Calculated properties

formula & space group & method & remark & enthalpy of formation [eV/atom] \\
\hline
Ba$_{3}$SiAlSn$_{2}$ & Imm2, orthorhombic & r2SCAN+D3(BJ)-ATM+SOC & - & -0.65 \\
Ru$_{5}$Rh$_{3}$ & Im$\bar{3}$m, cubic & AM05 & doubtful & 0.58 \\
YMnC & P4$_{2}$/mmc, tetragonal & r²SCAN & not the ground state & -0.36 \\
Sr$_{3}$Fe$_{2}$O$_{4}$F$_{2}$ & I4/mmm, tetragonal & HSE06 & - & -2.57 \\
Ag$_{3}$GeS$_{4}$ & Pmn2$_{1}$, orthorhombic & LDA & doubtful: it includes the strain energy of another functional's geometry & -0.20 \\
CoIrPt2Cu2 & C2/m & MACE-MPA-0 (machine-learned potential) & - & -0.01 \\
LuS2 & P21/c & PBEsol & - & -1.74 \\
Au$_{3}$In$_{2}$ & P$\bar{3}$m1, trigonal & PBEsol & - & -0.18 \\
Ca$_{2}$Ag$_{2}$ZnNi$_{7}$ & Pm, monoclinic & MACE-MPA-0 (machine-learned potential) & - & -0.12 \\
CuScS$_{2}$ & P$\bar{4}$m2, tetragonal & r²SCAN & - & -1.35 \\
AuZn$_{2}$Pd & P4/mmm, tetragonal & HSE06 & doubtful: it includes the strain energy of another functional's geometry & -0.47 \\
BaAu$_{5}$Zn & I$\bar{4}$m2, tetragonal & vdW-DF-cx & doubtful: it includes the strain energy of another functional's geometry & -0.39 \\
CaSbTe2F & P4/nmm & rev-vdW-DF2 & - & -1.55 \\
Sn$_{3}$Hg$_{3}$Se$_{5}$Te & P3m1, trigonal & LDA & doubtful: it includes the strain energy of another functional's geometry & -0.27 \\
Hf$_{3}$FeRh$_{2}$ & P4/mmm, tetragonal & r²SCAN & - & -0.69 \\
Pb$_{3}$Hf$_{2}$S$_{7}$ & I4/mmm, tetragonal & vdW-DF & doubtful: it includes the strain energy of another functional's geometry & -1.17 \\
Ga$_{4}$SnSb$_{2}$Se & I$\bar{4}$2m, tetragonal & r²SCAN & - & -0.24 \\
HfPt$_{2}$Se$_{6}$ & C2/m, monoclinic & r²SCAN & doubtful: it includes the strain energy of another functional's geometry & -0.78 \\
Ru8Sn & I4/mmm & PBEsol & - & 0.07 \\
TiVInC & P6$_{3}$mc, hexagonal & r2SCAN+rVV10 & - & -0.65 \\
Hf3Pt2NiGe3 & P3m1 & HSE06 & - & -1.03 \\
SnGe$_{11}$Si$_{2}$ & R3m, rhombohedral & PET-OMat-S (machine-learned potential) & - & 0.03 \\
V$_{4}$CrIr$_{5}$ & P4/mmm, tetragonal & r²SCAN & - & -0.46 \\
RuCo$_{2}$NiSi$_{2}$ & P3m1, trigonal & LDA & - & -0.47 \\